Calculated properties

freestanding (001)-oriented antipolar Pbca HfO2 thin film with a thickness of 6 cation layers, 10.0 × 5.2 × 5.0 Å indexing cell, bare, 1 Hf replaced by Ti per 52 Å² cell, dopants in the second cation layer by r²SCAN+rVV10 (remark: not checked against measurements) → mean effective coordination number of Ti 5.5, mean bond length of Ti 1.993 Å, mean Bader charge of Ti 2.31 e, mean change in the bond vectors far from the dopants 0.01 Å